Calculated properties

When one H2O molecule on free-standing monolayer h-BN with a four-atom hole (one N and its three neighbours) whose 6 rim atoms are replaced by O is calculated with HSE06-D3(BJ) on r2SCAN+rVV10 geometries (remark: r2SCAN+rVV10 missed its lab check on the few such cases measured; partly strain, at r2SCAN+rVV10's lattice constant), the energy relative to the free gas (at the transition state for passing through) is 0.48 eV and the barrier to pass through the sheet from its physisorption well is 0.85 eV. We ran r2SCAN+rVV10 on a free-standing graphene sheet with a six-atom vacancy (one ring), N substituted at its 6 edge sites and one CO molecule on top (remark: r2SCAN+rVV10 missed its lab check on the few such cases measured; one such state, which may not be the lowest) and found that its energy relative to the free gas (chemisorbed) is 0.269 eV. We ran r2SCAN+rVV10 on a single neon atom on a pristine suspended graphene membrane (remark: r2SCAN+rVV10 missed its lab check on the few such cases measured; bonds of the sheet break open) and found that its energy relative to the free gas (at the transition state for passing through) is 15.58 eV and its barrier to pass through the sheet from its physisorption well is 15.64 eV. We ran r2SCAN+rVV10 on one He atom on free-standing monolayer h-BN with a ten-atom hole (two fused rings) whose 8 rim atoms each carry one H (the relaxed defect's two sides differ, and one is called the upper) (remark: r2SCAN+rVV10 missed its lab check on the few such cases measured) and found that its energy relative to the free gas (at the transition state for passing through) is 0.061 eV, its adsorption energy (in its physisorption well on the upper side, negative if bound) is -0.012 eV and its barrier to pass through the sheet from its physisorption well on the upper side is 0.073 eV. When one Xe atom on free-standing monolayer h-BN with a ten-atom hole (two fused rings) whose 8 rim atoms each carry one H (the relaxed defect's two sides differ, and one is called the upper) is calculated with HSE06-D3(BJ) on r2SCAN+rVV10 geometries (remark: r2SCAN+rVV10 missed its lab check on the few such cases measured; partly strain, at r2SCAN+rVV10's lattice constant), the energy relative to the free gas (at the transition state for passing through) is 0.68 eV and the barrier to pass through the sheet from its physisorption well on the upper side is 0.87 eV. When one H2 molecule on free-standing monolayer 1H-MoS2 with one S vacancy in the upper face is calculated with rev-vdW-DF2 on r2SCAN+rVV10 geometries (remark: r2SCAN+rVV10 missed its lab check on the few such cases measured; one such state, which may not be the lowest), the energy relative to the free gas (dissociated and chemisorbed) is -0.216 eV. When an individual Xe atom on a suspended, defect-free hexagonal bilayer SiO2 membrane is calculated with RPBE-D3(0) on r2SCAN+rVV10 geometries (remark: r2SCAN+rVV10 missed its lab check on the few such cases measured; partly strain, at r2SCAN+rVV10's lattice constant), the energy relative to the free gas (at the transition state for passing through) is 3.56 eV, the barrier to pass through the sheet from its physisorption well is 3.72 eV and the barrier from its well within the opening to the highest point of its way through is 2.31 eV. When one Kr atom on free-standing monolayer h-BN with a six-atom hole (one ring) whose 6 rim atoms each carry one H is calculated with HSE06-D3(BJ) on r2SCAN+rVV10 geometries (remark: r2SCAN+rVV10 missed its lab check on the few such cases measured; partly strain, at r2SCAN+rVV10's lattice constant), the energy relative to the free gas (at the transition state for passing through) is 2.24 eV and the barrier to pass through the sheet from its physisorption well is 2.37 eV. When one Ne atom on free-standing monolayer h-BN with a four-atom hole (one N and its three neighbours) whose 6 rim atoms are replaced by O is calculated with r2SCAN+rVV10 (remark: r2SCAN+rVV10 missed its lab check on the few such cases measured), the energy relative to the free gas (at the transition state for passing through) is 0.15 eV, the adsorption energy (in its physisorption well, negative if bound) is -0.085 eV and the barrier to pass through the sheet from its physisorption well is 0.235 eV. When one He atom on free-standing monolayer 1H-MoS2 with two neighbouring S vacancies in the upper face is calculated with HSE06-D3(BJ) on r2SCAN+rVV10 geometries (remark: r2SCAN+rVV10 missed its lab check on the few such cases measured; partly strain, at r2SCAN+rVV10's lattice constant), the energy relative to the free gas (at the transition state for passing through) is 4.89 eV and the barrier to pass through the sheet from its physisorption well on the upper side is 4.92 eV. We ran rev-vdW-DF2 on r2SCAN+rVV10 geometries on one He atom on free-standing graphene with a divacancy whose 4 rim atoms are replaced by N (remark: r2SCAN+rVV10 missed its lab check on the few such cases measured; partly strain, at r2SCAN+rVV10's lattice constant) and found that its energy relative to the free gas (at the transition state for passing through) is 1.66 eV and its barrier to pass through the sheet from its physisorption well is 1.69 eV. We ran HSE06-D3(BJ) on r2SCAN+rVV10 geometries on one H2O molecule on free-standing monolayer 1H-WS2 with two S vacancies, one in each face and as close as they can be (remark: r2SCAN+rVV10 missed its lab check on the few such cases measured; one such state, which may not be the lowest) and found that its energy relative to the free gas (dissociated and chemisorbed) is -1.38 eV. We ran HSE06-D3(BJ) on r2SCAN+rVV10 geometries on one Ar atom on free-standing graphene with a 21.8° tilt boundary of pentagons and heptagons (remark: r2SCAN+rVV10 missed its lab check on the few such cases measured; bonds of the sheet break open; partly strain, at r2SCAN+rVV10's lattice constant) and found that its energy relative to the free gas (at the transition state for passing through) is 15.73 eV and its barrier to pass through the sheet from its physisorption well is 15.84 eV. We ran rev-vdW-DF2 on r2SCAN+rVV10 geometries on a single Kr atom on freestanding graphene with one O-substituted nanopore (six-carbon ring removed, all 6 rim C atoms replaced) (remark: r2SCAN+rVV10 missed its lab check on the few such cases measured; partly strain, at r2SCAN+rVV10's lattice constant) and found that its energy relative to the free gas (at the transition state for passing through) is 0.75 eV and its barrier to pass through the sheet from its physisorption well is 0.89 eV.